| Compound | Symmetry | Case | Theory | Remark | Work function [eV] |
|---|---|---|---|---|---|
| Fe₅Co₆Si (001) | Immm, no. 71 | 17.7 Å film | DFT-r2SCAN | - | 4.99 |
| ZrCu3 | P63/mmc | (0001) surface, 4.2 Å film | DFT-HSE06 | - | 3.93 |
| Nb₂V₂C₃ (001) | C2/m, no. 12 | 10.0 Å film | DFT-r2SCAN | - | 3.80 |
| B₄PAsSb₂ (112̄0) | R3m, no. 160 | 5.2 Å film | DFT-r2SCAN | - | 5.33 |
| Ti₂VCN₂ (001) | I4/mmm, no. 139 | 12.7 Å film | DFT-PBEsol | - | 3.10 |
| TaWMo₂ (100) | Immm, no. 71 | 11.1 Å film | TM | - | 4.20 |
| Cr₂CoB₂ (101) | P4/mbm, no. 127 | 9.1 Å film | HISS | doubtful | 3.94 |
| Sc2ZnN | Cmcm | (001) surface, 8.8 Å film | GAM | - | 3.38 |
| Hf₂SnSe₆ | P3̄1m, no. 162 | 2D sheet, 4 layers | DFT (LDA) | doubtful | 5.96 |
| ScZrTiAl | P4/nmm | (100) surface, 10.4 Å film | DFT-HSE06 | - | 3.51 |
| Mg6In2N | Fm-3m | (111) surface, 10.2 Å film | DFT-HSE06 | - | 3.78 |
| AuAsTe (010) | Cm, no. 8 | 6.0 Å film | DFT (LDA) | - | 5.10 |
| La4AgAl | P4/mmm | (101) surface, 10.9 Å film | r²SCAN-L | - | 2.59 |
| LaAuCuGa₂ (110) | P4/nmm, no. 129 | 6.5 Å film | DFT-r2SCAN | - | 3.80 |
| ordered Hf₀.₅Ti₀.₅N (112̄0) | P6₃/mmc, no. 194 | 7.7 Å film | DFT-HSE06 | - | 3.49 |
| W₄Mo₃ (001) | C2/m, no. 12 | 5.2 Å film | DFT-PBEsol | - | 4.12 |
| Nb₅IrRh₄ (110) | P4/mmm, no. 123 | 4.0 Å film | GAM | - | 4.02 |
| ScHfIrCu (110) | F4̄3m, no. 216 | 4.5 Å film | DFT-HSE06 | - | 3.58 |
| TiV₂Mn (100) | Immm, no. 71 | 4.4 Å film | DFT-PBEsol | doubtful | 3.77 |
| ZrNbGa | I4/mmm | (100) surface, 5.7 Å film | DFT-PBEsol | - | 3.75 |
| Sr2Ag2In | C2/c | (010) surface, 12.2 Å film | DFT-HSE06 | - | 2.92 |
| Ti2RuRh | Fm-3m | (110) surface, 4.3 Å film | DFT-HSE06 | - | 4.19 |
| La2PdZn | P21/m | (010) surface, 9.2 Å film | rev-vdW-DF2 | - | 3.19 |
| ordered Hf₀.₇₅Zr₀.₂₅S₀.₅Se₁.₅ | - | neutral vacancy on the Se sublattice (site 6 of 6) in a sheet, 36-atom cell | DFT (LDA) | - | 5.10 |
| Mg₃Y₃CuZn₂ (101̄0) | P6̄2m, no. 189 | 12.8 Å film | r²SCAN+SOC | - | 3.10 |
| AuAg₄ | - | (001) slab, about 10 Å thick ({100} on the underlying cubic axes), with Pd for the outermost Ag | DFT-HSE06 | - | 5.05 |
| Pd₃Ni₃Ge₂Si (101̄0) | P6̄2m, no. 189 | 10.7 Å film | DFT-r2SCAN | - | 4.66 |
| Ba₂TaS₂Se₂ (100) | I4/mmm, no. 139 | 4.8 Å film | rev-vdW-DF2 | - | 3.04 |
| AgSb2Te4 | R-3m | sheet, 2 layers | DFT-r2SCAN | - | 4.89 |
| Cu3Si | P63/mmc | (0001) surface, 6.1 Å film | DFT-HSE06 | doubtful | 4.91 |
| Ba₂LaAu (110) | P4mm, no. 99 | 13.8 Å film | HSEsol+SOC | - | 2.37 |
| Ta₃S₄ (0001) | P6₃/m, no. 176 | 6.6 Å film | DFT-r2SCAN | - | 4.35 |